Simulation summary

harmonic transition-state theory on optB88-vdW//rev-vdW-DF2 run on the reaction Mo((CH3)3CN)2(N(CH3)2)2* → Mo((CH3)3CN)2(CH3NCH2)(N(CH3)2)* + H* on Mo(321) precovered with 3.0 N(CH3)2 per nm², 1.67 nm² cell (remark: the same calculation in rev-vdW-DF2 missed its lab check on clean surfaces' barriers; the program warned about an electronic state; an adsorbed state may be short-lived; may be too fast, as any rise to the separated fragments isn't counted; further bonds break past the saddle) finished: log10 of the forward rate constant in s⁻¹ (200 °C) = -6.9, log10 of the forward rate constant in s⁻¹ (300 °C) = -4.7, log10 of the forward rate constant in s⁻¹ (400 °C) = -3.1